Q: What does HSE06 give for a neutral W antisite on the Cr site (W_Cr) in WV₂CrN₄ (P6̄m2) (32-atom cell)?
A: The near-Fermi-level density of states (DOS, window half-width ≈ 0.4 eV) is 0.384 states/eV per atom.

Task: estimate the HSE12 result for a Si-for-N substitution (Si_N) (site 3 of 6) in Al₂In₂N₃Sb (Pm) (1 in 12).
Answer: near-Fermi-level density of states (DOS, window half-width ≈ 0.4 eV) 0.089 states/eV per atom

Q: What does r²SCAN give for a neutral Pt-site vacancy (V_Pt) (site 4 of 5) in Pt₁₄CoMo (P4/mmm) (32-atom cell)?
A: The near-Fermi-level density of states (DOS, window half-width ≈ 0.4 eV) is 1.019 states/eV per atom, the spin polarisation near the Fermi level is -0.85 %, the net μ_spin per cell is 5.756 μ_B and the largest local magnetic moment (spin contribution) is 2.325 μ_B.

Task: estimate the PBEsol result for a neutral Ca-site vacancy (V_Ca) (7-fold site) in AlGa₂Ca₄ (R3̄m) (28-atom cell).
Answer: near-Fermi-level density of states (DOS, window half-width ≈ 0.4 eV) 0.705 states/eV per atom

Q: What does r2SCAN+SOC give for ThSi2-type YSi2 (I41/amd)?
A: The near-Fermi-level density of states (DOS, window half-width ≈ 0.4 eV) is 0.412 states/eV per atom.

Task: estimate the v2-sregTM result for RhAsTe (P2₁/c).
Answer: near-Fermi-level density of states (DOS, window half-width ≈ 0.4 eV) 0.134 states/eV per atom

Task: estimate the BEEF-vdW result for a neutral Ti-site vacancy (V_Ti) (site 2 of 2) in Ti₃C₂O (C2/m) (36-atom cell).
Answer: near-Fermi-level density of states (DOS, window half-width ≈ 0.4 eV) 0.309 states/eV per atom

Q: What does r²SCAN give for Hf3Ta3Zr2V (R3)?
A: The near-Fermi-level density of states (DOS, window half-width ≈ 0.4 eV) is 1.225 states/eV per atom.

Task: estimate the r2SCAN+D3(BJ) result for a neutral Te-on-Se antisite (next to 2 Hf and 1 Ta) in HfTaSe2Te2 (P-1) (24-atom cell).
Answer: near-Fermi-level density of states (DOS, window half-width ≈ 0.4 eV) 0.442 states/eV per atom

Task: estimate the HSE06 result for Nb substituting for Hf (site 4 of 4) in Hf4TiV2N7 (R3m) (25% Nb) (remark: not the ground state; doubtful).
Answer: near-Fermi-level density of states (DOS, window half-width ≈ 0.4 eV) 0.341 states/eV per atom

Q: What does TM give for a Ni-for-Pd substitution (Ni_Pd) in FeSi-type AlPd (1 in 16)?
A: The near-Fermi-level density of states (DOS, window half-width ≈ 0.4 eV) is 0.285 states/eV per atom.

Q: What does LDA give for WTaS₂Te₂ (P3m1) (remark: doubtful: the average over energy may be far from the value at the Fermi level itself, and can even change the other way)?
A: The near-Fermi-level density of states (DOS, window half-width ≈ 0.4 eV) is 0.499 states/eV per atom.

Task: estimate the HSE06 result for Zr₂Hf₃N₅ (Cm).
Answer: near-Fermi-level density of states (DOS, window half-width ≈ 0.4 eV) 0.260 states/eV per atom

Task: estimate the PBEsol result for a neutral Zr antisite on the Zn site (Zr_Zn) in ZnMoZrHf (P4mm) (32-atom cell).
Answer: near-Fermi-level density of states (DOS, window half-width ≈ 0.4 eV) 0.844 states/eV per atom

Task: estimate the r²SCAN result for Pd₅Ti₂Zr (Imm2).
Answer: near-Fermi-level density of states (DOS, window half-width ≈ 0.4 eV) 0.656 states/eV per atom

Task: estimate the HLE17 result for TiAsSe₄ (P2/m).
Answer: near-Fermi-level density of states (DOS, window half-width ≈ 0.4 eV) 0.470 states/eV per atom